1. Ru(0001) (clean surface), reaction Ru(tmm)(CO)3 → C7H5O3Ru* + H* (by C-H scission; Ru(tmm)(CO)3 = tricarbonyl(trimethylenemethane)ruthenium) at a full inhibitor layer of octylphosphonic acid (bound by OctPO3H2 → PC8H18O3* + ½ H2; 5.7 per nm²), 10 Pa gas pressure, 1.57 nm² cell: transition-state theory on optB88-vdW//r2SCAN+rVV10 (remark: not checked against measurements; an inhibitor lifts off the surface, over an unknown barrier; from a constrained structure, not a true saddle; includes a rearrangement of the surface; the final products' energy is unknown; the inhibitors move aside, over an unknown barrier; with estimated vibrations) log10(net TOF / s⁻¹) at 150 °C, without competing reactions -101.9, log10(net TOF / s⁻¹) at 250 °C, without competing reactions -82.7, log10(net TOF / s⁻¹) at 350 °C, without competing reactions -69.6
2. bare noncrystalline Al2O3, reaction Ru(dmbd)(CO)3 → Ru(dmbd)(CO)2* + CO (Ru(dmbd)(CO)3 = tricarbonyl(2,3-dimethylbutadiene)ruthenium), 10 Pa gas pressure, 1.11 nm² cell: transition-state theory on optB88-vdW//r2SCAN+rVV10 (remark: r2SCAN+rVV10 missed its lab check on sticking probabilities; one patch of a glass that a learned potential made) log10(net TOF / s⁻¹) at 150 °C, without competing reactions -0.4, log10(net TOF / s⁻¹) at 250 °C, without competing reactions -0.7, log10(net TOF / s⁻¹) at 350 °C, without competing reactions -0.8, log10(net TOF / s⁻¹) at 450 °C, without competing reactions -1.0
3. SiOCH, modeled as methylated amorphous SiO2 with 2.8 Si-CH3 and 1.4 OH per nm², reaction O-H* + Si(NCO)4 → O-Si(NCO)3* + HNCO at a full inhibitor layer of (dimethylamino)trimethylsilane (bound by SiMe3(NMe2) + H* → SiC3H9* + C2H7N; 0.7 per nm²), 10 Pa gas pressure, 1.45 nm² cell: transition-state theory on optB88-vdW//r2SCAN+rVV10 (remark: not checked against measurements; one patch of a glass that a learned potential made; the slab may have a lower form; with estimated vibrations) log10(net TOF / s⁻¹) at 150 °C, without competing reactions -12.9, log10(net TOF / s⁻¹) at 250 °C, without competing reactions -11.0, log10(net TOF / s⁻¹) at 350 °C, without competing reactions -9.6
4. clean TiN (100) facet, reaction Mo(CO)6 → Mo(CO)5* + CO* at a full inhibitor layer of ethanol (bound by EtOH → C2H5O* + ½ H2; 6.7 per nm²), 10 Pa gas pressure, 1.78 nm² cell: transition-state theory on rev-vdW-DF2//r2SCAN+rVV10 (remark: not checked against measurements; from a constrained structure, not a true saddle; its electronic state is in doubt; the product can fall back, so it assumes a further step that takes 1 s; with estimated vibrations) log10(net TOF / s⁻¹) at 150 °C, without competing reactions -23.9, log10(net TOF / s⁻¹) at 250 °C, without competing reactions -22.3, log10(net TOF / s⁻¹) at 350 °C, without competing reactions -21.2
5. Cu(111) (clean surface), reaction Ru(chd)(CO)3 → Ru(chd)(CO)2* + CO* (Ru(chd)(CO)3 = tricarbonyl(1,3-cyclohexadiene)ruthenium), 10 Pa gas pressure, 0.88 nm² cell: transition-state theory on r2SCAN+rVV10 (remark: this method missed its lab check on sticking probabilities; a lower, reacted state exists; the product can fall back, so it assumes a further step that takes 1 s) log10(net TOF / s⁻¹) at 250 °C, without competing reactions 2.8, log10(net TOF / s⁻¹) at 350 °C, without competing reactions 0.1, log10(net TOF / s⁻¹) at 450 °C, without competing reactions -1.9
6. amorphous HfO2 with 6.7 OH/nm², reaction O-H* + HfCl4 → O-HfCl3* + HCl at a full inhibitor layer of benzoic acid (bound by PhCOOH + OH* → C7H5O2* + H2O; 5.0 per nm²), 10 Pa gas pressure, 1.19 nm² cell: transition-state theory on r2SCAN+rVV10 (remark: not checked against measurements; from a constrained structure, not a true saddle; one patch of a glass that a learned potential made; the final products' energy is unknown; with estimated vibrations) log10(net TOF / s⁻¹) at 150 °C, without competing reactions -42.2, log10(net TOF / s⁻¹) at 250 °C, without competing reactions -34.4, log10(net TOF / s⁻¹) at 350 °C, without competing reactions -29.1
7. W(110) (clean surface), reaction Hf(NMe2)4 → Hf(NMe2)3* + NMe2* (Hf(NMe2)4 = tetrakis(dimethylamido)hafnium) at a full inhibitor layer of 1-hexene (bound by BuCHCH2 → C6H11* + ½ H2; 3.4 per nm²), 10 Pa gas pressure, 1.48 nm² cell: transition-state theory on rev-vdW-DF2//r2SCAN+rVV10 (remark: not checked against measurements; from a constrained structure, not a true saddle; the final products' energy is unknown; with estimated vibrations) log10(net TOF / s⁻¹) at 150 °C, without competing reactions -44.5, log10(net TOF / s⁻¹) at 250 °C, without competing reactions -37.3, log10(net TOF / s⁻¹) at 350 °C, without competing reactions -32.5
8. Si(100)-(2×1):NH2,H (one pair per dimer, NH2 confined to one side of the dimer row), reaction [C4H9S]* + HfCl4 → Cl* + [C4H9S]HfCl3 at a full inhibitor layer of butanethiol (bound by BuSH + NH2* → C4H9S* + NH3; 3.4 per nm²), less one molecule per cell,, 10 Pa gas pressure, 1.18 nm² cell: transition-state theory on optB88-vdW//r2SCAN+rVV10 (remark: not checked against measurements; an unconfirmed saddle; the separated products may be too high; with estimated vibrations) log10(net TOF / s⁻¹) at 150 °C, without competing reactions -6.6, log10(net TOF / s⁻¹) at 250 °C, without competing reactions -1.6, log10(net TOF / s⁻¹) at 350 °C, without competing reactions -0.1
9. a-MoO3 surface (4.1 OH nm⁻²) representing the native oxide of molybdenum, reaction [C2H5O]* + HfCl4 → Cl* + [C2H5O]HfCl3 at a full inhibitor layer of ethanol (bound by EtOH + OH* → C2H5O* + H2O; 3.4 per nm²), 10 Pa gas pressure, 1.46 nm² cell: transition-state theory on optB88-vdW//r2SCAN+rVV10 (remark: not checked against measurements; from a constrained structure, not a true saddle; one patch of a glass that a learned potential made; with estimated vibrations) log10(net TOF / s⁻¹) at 150 °C, without competing reactions -2.0, log10(net TOF / s⁻¹) at 250 °C, without competing reactions 2.0, log10(net TOF / s⁻¹) at 350 °C, without competing reactions 3.7
10. amorphous-like RuO2 layer on Ru(0001) with 3.8 surface OH per nm² (modelling Ru's native oxide), reaction C3H9OSi* + H2O → C3H10OSi + OH* at a full inhibitor layer of (dimethylamino)trimethylsilane (bound by SiMe3(NMe2) + H* → SiC3H9* + C2H7N; 2.5 per nm²), 10 Pa gas pressure, 1.57 nm² cell: transition-state theory on optB88-vdW//r2SCAN+rVV10 (remark: r2SCAN+rVV10 missed its lab check on layers' densities and losses; a higher saddle may lie on the way; a structure isn't fully relaxed; its electronic state is in doubt; one patch of a glass that a learned potential made; the loss may only thin the layer) log10(net TOF / s⁻¹) at 150 °C, without competing reactions -3.8, log10(net TOF / s⁻¹) at 250 °C, without competing reactions -3.0, log10(net TOF / s⁻¹) at 350 °C, without competing reactions -2.5, log10(net TOF / s⁻¹) at 450 °C, without competing reactions -2.1
11. amorphous Ta2O5 carrying chemisorbed O-Mo(PhEt)(PhEt·H)* (from Mo(PhEt)2 + O-H*, H added to one PhEt), 4.7 OH per nm², reaction Mo(PhEt)(PhEt·H)* + H2 → MoH(PhEt)* + PhEt·H2, 10 Pa gas pressure, 1.27 nm² cell: transition-state theory on HSE06-D3(BJ)//r2SCAN+rVV10 (remark: not checked against measurements; a lower path may exist; a structure isn't fully relaxed; includes a rearrangement of the surface; its electronic state is in doubt; one patch of a glass that a learned potential made; the precursor's own reaction is doubtful; the reference surface isn't in its lowest form; the saddle may be that of another motion; the slab has a lower form; the surface rearranged as it relaxed) log10(net TOF / s⁻¹) at 150 °C, without competing reactions -6.9, log10(net TOF / s⁻¹) at 250 °C, without competing reactions -4.6, log10(net TOF / s⁻¹) at 350 °C, without competing reactions -3.0, log10(net TOF / s⁻¹) at 450 °C, without competing reactions -1.8
12. amorphous Si3N4 with 4.3 F and 4.3 NH per nm², reaction Hf(OtBu)4 → Hf(OtBu)3* + OtBu* (opening one of the surface's Si-N bonds; Hf(OtBu)4 = tetrakis(tert-butoxo)hafnium), 1.16 nm² cell, gas at 10 Pa: transition-state theory on optB88-vdW//r2SCAN+rVV10 (remark: r2SCAN+rVV10 missed its lab check on sticking probabilities; a higher saddle may lie on the way; crowded by its periodic images; its edge-sharing tetrahedra may be unusually reactive; one patch of a glass that a learned potential made; the product can fall back, so it assumes a further step that takes 1 s; the slab has a lower form; with estimated vibrations) log10(net TOF / s⁻¹) at 150 °C, without competing reactions -3.7, log10(net TOF / s⁻¹) at 250 °C, without competing reactions -5.4, log10(net TOF / s⁻¹) at 350 °C, without competing reactions -7.5, log10(net TOF / s⁻¹) at 450 °C, without competing reactions -9.0
13. amorphous TiO2 carrying chemisorbed O-Mo(PhEt)(PhEt·H)* (from Mo(PhEt)2 + O-H*, H added to one PhEt), 4.1 OH per nm², reaction Mo(PhEt)(PhEt·H)* + H2 → MoH(PhEt)* + PhEt·H2, 10 Pa gas pressure, 1.46 nm² cell: transition-state theory on HSE06-D3(BJ)//r2SCAN+rVV10 (remark: not checked against measurements; a lower path may exist; one patch of a glass that a learned potential made; other bonds change too; the precursor's own reaction is doubtful) log10(net TOF / s⁻¹) at 150 °C, without competing reactions -8.5, log10(net TOF / s⁻¹) at 250 °C, without competing reactions -5.3, log10(net TOF / s⁻¹) at 350 °C, without competing reactions -3.3, log10(net TOF / s⁻¹) at 450 °C, without competing reactions -2.1
14. bare Mo(110), reaction C8H20NSi* + H2 → SiMe2(nBu)(NMe2) + H* at a full inhibitor layer of butyl(dimethylamino)dimethylsilane (bound by SiMe2(nBu)(NMe2) → SiC8H20N* + ½ H2; 2.0 per nm²), 1.54 nm² cell, gas at 10 Pa: transition-state theory on rev-vdW-DF2//r2SCAN+rVV10 (remark: r2SCAN+rVV10 missed its lab check on layers' densities and losses; a barrierless path may exist; a higher saddle may lie on the way; the loss may only thin the layer) log10(net TOF / s⁻¹) at 150 °C, without competing reactions -2.9, log10(net TOF / s⁻¹) at 250 °C, without competing reactions 0.3, log10(net TOF / s⁻¹) at 350 °C, without competing reactions 2.2, log10(net TOF / s⁻¹) at 450 °C, without competing reactions 2.6